DFT results

When the removal of one surface atom as H2O(g) on reconstructed NH2-bearing α-cristobalite SiO2(101) carrying 3.7 adsorbed HCl per nm² (1.63 nm² supercell) is calculated with HSE06//r²SCAN+rVV10 (remark: not checked against measurements; an upper bound; the surface is metastable, as it has a lower form), the lowest-energy removal cost among the sites examined, any ligands taken off the surface is 5.09 eV.

When the removal of one surface atom as H2O(g) on reconstructed hydroxylated tetragonal SrTiO3(001) with SrO termination, μ2-OH bridging two Sr plus lattice OH, after adsorption of 3.3 HF/nm² (1.21 nm² supercell) is calculated with RPBE//r²SCAN+rVV10 (remark: not checked against measurements; an upper bound), the lowest-energy removal cost among the sites examined, any ligands taken off the surface is 0.57 eV.

When the removal of one surface atom as CF(g) on diamond(100)-(2×1), with one H on each dimer atom, after replacing 4.0 H per nm² by F (1.01 nm² cell) is calculated with rev-vdW-DF2//r²SCAN+rVV10 (remark: not checked against measurements; an upper bound), the lowest-energy removal cost among the sites examined, any ligands taken off the surface is 9.16 eV.

We ran rev-vdW-DF2//r²SCAN+rVV10 on the removal of one surface atom as GaCl(g) on initially bare GaAs(110), after adsorbing 2.2 HCl per nm² (1.35 nm² cell) (remark: not checked against measurements; an upper bound) and found that its lowest-energy removal cost among the sites examined, any ligands taken off the surface is 2.19 eV.